Simulation summary

formula & symmetry & case & theory & E_strained − E_unstrained [meV/atom] & mean in-plane stress (negative in compression) [GPa] \\
\hline
TiAuAl & P63/mmc & -1.5% biaxial strain in the (10-10) plane & PET-OMat-S (machine-learned potential) & 5.348 & -3.525 \\